DFT results

LaMgPH2 (space group P4mm)
functional: r²SCAN + SOC
VB spin splitting: 0.00 meV
k-linear spin-splitting coefficient of the valence band: 0.05 eV Å
spin-orbit-induced spin splitting in the conduction band: 34 meV

C14H17NO2S3 (space group P-1)
functional: r²SCAN + SOC
VB spin splitting: 0.00 meV
k-linear spin-splitting coefficient of the valence band: 0.00 eV Å
spin-orbit-induced spin splitting in the conduction band: 0.00 meV
linear spin-splitting coefficient of the conduction band: 0.00 eV Å

Ba4Hf3S10 (space group I4/mmm)
functional: r²SCAN + SOC
VB spin splitting: 0.00 meV
k-linear spin-splitting coefficient of the valence band: 0.00 eV Å
spin-orbit-induced spin splitting in the conduction band: 0.00 meV
linear spin-splitting coefficient of the conduction band: 0.00 eV Å

gallium monoiodide (GaI) (space group I4/mmm)
functional: r²SCAN + SOC
VB spin splitting: 0.00 meV
k-linear spin-splitting coefficient of the valence band: 0.00 eV Å
spin-orbit-induced spin splitting in the conduction band: 0.00 meV
linear spin-splitting coefficient of the conduction band: 0.00 eV Å

RbTl3Cl4 (space group Cmmm)
functional: r²SCAN + SOC
VB spin splitting: 0.00 meV
k-linear spin-splitting coefficient of the valence band: 0.00 eV Å
spin-orbit-induced spin splitting in the conduction band: 0.00 meV
linear spin-splitting coefficient of the conduction band: 0.00 eV Å

CaSn2O2(PO4)2 (space group Fddd)
functional: r²SCAN + SOC
VB spin splitting: 0.00 meV
k-linear spin-splitting coefficient of the valence band: 0.00 eV Å
spin-orbit-induced spin splitting in the conduction band: 0.00 meV
linear spin-splitting coefficient of the conduction band: 0.00 eV Å

RbTlS3 (space group P21)
functional: r²SCAN + SOC
VB spin splitting: 33 meV
k-linear spin-splitting coefficient of the valence band: 0.10 eV Å
spin-orbit-induced spin splitting in the conduction band: 4 meV

zirconium disulfide (ZrS2) (space group R-3m)
functional: r²SCAN + SOC
VB spin splitting: 0.00 meV
k-linear spin-splitting coefficient of the valence band: 0.00 eV Å
spin-orbit-induced spin splitting in the conduction band: 0.00 meV
linear spin-splitting coefficient of the conduction band: 0.00 eV Å

dashkovaite (magnesium formate dihydrate)
functional: r²SCAN + SOC
VB spin splitting: 0.00 meV
k-linear spin-splitting coefficient of the valence band: 0.00 eV Å
spin-orbit-induced spin splitting in the conduction band: 0.00 meV
linear spin-splitting coefficient of the conduction band: 0.00 eV Å

SrLaReN4 (space group P21/m)
functional: r²SCAN + SOC
VB spin splitting: 0.00 meV
k-linear spin-splitting coefficient of the valence band: 0.00 eV Å
spin-orbit-induced spin splitting in the conduction band: 0.00 meV
linear spin-splitting coefficient of the conduction band: 0.00 eV Å

Y2HfO5 (space group Pnma)
functional: r²SCAN + SOC
VB spin splitting: 0.00 meV
k-linear spin-splitting coefficient of the valence band: 0.00 eV Å
spin-orbit-induced spin splitting in the conduction band: 0.00 meV
linear spin-splitting coefficient of the conduction band: 0.00 eV Å

KGaGeO4 (space group P31c)
functional: r²SCAN + SOC
VB spin splitting: 0.00 meV
spin-orbit-induced spin splitting in the conduction band: 0.00 meV

Li2Ca3Br8 (space group Cmce)
functional: r²SCAN + SOC
VB spin splitting: 0.00 meV
k-linear spin-splitting coefficient of the valence band: 0.00 eV Å
spin-orbit-induced spin splitting in the conduction band: 0.00 meV
linear spin-splitting coefficient of the conduction band: 0.00 eV Å

Na3RhF6 (space group P21/c)
functional: r²SCAN + SOC
VB spin splitting: 0.00 meV
k-linear spin-splitting coefficient of the valence band: 0.00 eV Å
spin-orbit-induced spin splitting in the conduction band: 0.00 meV
linear spin-splitting coefficient of the conduction band: 0.00 eV Å

ZnGaAsS (space group R3m)
functional: r²SCAN + SOC
VB spin splitting: 0.00 meV
spin-orbit-induced spin splitting in the conduction band: 0.00 meV

LuP5O14 (space group C2/c)
functional: r²SCAN + SOC
VB spin splitting: 0.00 meV
k-linear spin-splitting coefficient of the valence band: 0.00 eV Å
spin-orbit-induced spin splitting in the conduction band: 0.00 meV
linear spin-splitting coefficient of the conduction band: 0.00 eV Å